formula & symmetry & system & theory & remark & change in unrelaxed cleavage energy per Mn atom with respect to the pristine crystal [eV] & maximum traction under rigid separation (estimated at the r2SCAN peak-traction opening) [GPa] & relative change in cohesive strength vs. the pure crystal (estimated at the r2SCAN peak-stress separation) [%] \\
\hline
Cu (copper) & Fm$\bar{3}$m & cleavage along a (111) plane doped with Mn at Cu sites, 4.52 Mn per nm² or 1 per 4 primitive cells of the plane, neutral cell, cut between atomic planes 2.06 Å apart & RPBE on rescaled r²SCAN geometries & not checked against measurements & 0.01 & 17.2 & -1.0 \\